DFT results

Task: estimate the GFN1-xTB (tight binding) result for monoclinic ordered In0.75Ga0.25N (space group Pm, no. 6) (+2.4% shear, axes [010] and [100]).
Answer: E(ε) − E(0) 0.783 meV/atom and shear stress τ 0.649 GPa

Q: What does PBEsol give for orthorhombic PdNiGe2 (space group Pmn21, no. 31) (uniaxial [001] strain of +3%)?
A: The average volume per atom is 14.7 Å³ per atom.